Simulation summary

r²SCAN run on Zn2Y (P6/mmm, hexagonal) finished: net spin moment = 0.0 μB/atom
GGA-PBE run on B4C (tetraboron carbide) (Cm, monoclinic) finished: net spin moment = 0.0 μB/atom
r²SCAN run on CrTa2CAs (Cmcm, orthorhombic) finished: net spin moment = 0.0 μB/atom
r2SCAN+rVV10 run on KPbBrF2 (I4mm) finished: net spin moment = 0.0 μB/atom
r2SCAN+rVV10 run on Ge9As2Te9 (R3m, rhombohedral) finished: net spin moment = 0.0 μB/atom
r2SCAN+rVV10 run on LiIO3 (P63) finished: net spin moment = 0.0 μB/atom
r²SCAN run on AgKBr3 (Pnma, orthorhombic) finished: net spin moment = 0.0 μB/atom
r2SCAN+rVV10 run on PtCs2Cl2F4 (I4/mmm, tetragonal) finished: net spin moment = 0.0 μB/atom
r²SCAN run on PbTl2CdBa2 (P3m1, trigonal) finished: net spin moment = 0.0 μB/atom
r2SCAN+U+rVV10 run on CrMn2Cl6 (Pnnm, orthorhombic) finished: net spin moment = 0.0 μB/atom
r²SCAN run on Fe4ScLu (F-43m, cubic) finished: net spin moment = 1.2 μB/atom
r²SCAN run on Zn2Sr (P63/mmc, hexagonal) finished: net spin moment = 0.0 μB/atom
r2SCAN+U run on MoSi2O9As (P21/c, monoclinic) finished: net spin moment = 0.0 μB/atom
r2SCAN+rVV10 run on Au3Pd7La2 (R3m, rhombohedral) finished: net spin moment = 0.0 μB/atom
r²SCAN run on Nb3FeSe6 (P6322, hexagonal) finished: net spin moment = 0.0 μB/atom
r²SCAN run on KCu3O10As2 (C2/m, monoclinic) finished: net spin moment = 0.1 μB/atom
r2SCAN+U run on KAgFe2O4 (P-3m1) finished: net spin moment = 0.0 μB/atom
r²SCAN run on LuCl2 (P42/mnm, tetragonal) finished: net spin moment = 0.0 μB/atom
r²SCAN run on LiAg3Bi2O6 (C2) finished: net spin moment = 0.0 μB/atom
r²SCAN run on CrKI3 (Pnma, orthorhombic) finished: net spin moment = 0.8 μB/atom
r²SCAN run on FeBi2NaS5 (P2/m, monoclinic) finished: net spin moment = 0.0 μB/atom
GGA-PBE run on Ni4Zr3Sb4 (I-42m, tetragonal) finished: net spin moment = 0.0 μB/atom
r2SCAN+rVV10 run on La2Tl3Br15 (R32, rhombohedral) finished: net spin moment = 0.0 μB/atom
r2SCAN+rVV10 run on Cd3Sb2 (P21/m) finished: net spin moment = 0.0 μB/atom
GGA-PBE run on rocksalt lanthanum monoselenide finished: net spin moment = 0.0 μB/atom
LDA run on Ga2IrCo2 (P2/m, monoclinic) (remark: the magnetic order is undecided) finished: net spin moment = 0.0 μB/atom
r2SCAN+rVV10 run on V2TlCl5 (P21/m, monoclinic) finished: net spin moment = 0.0 μB/atom
r²SCAN run on RaCeO3 (Imma) finished: net spin moment = 0.0 μB/atom
r²SCAN run on PdNa2O3 (C2/m, monoclinic) finished: net spin moment = 0.0 μB/atom
r²SCAN run on Mg9CaO10 (Pmmm, orthorhombic) finished: net spin moment = 0.0 μB/atom
HSEsol run on SrH2 (strontium dihydride) (R-3m, rhombohedral) finished: net spin moment = 0.0 μB/atom
r²SCAN run on Ni2ReZrB2 (Cmmm, orthorhombic) finished: net spin moment = 0.0 μB/atom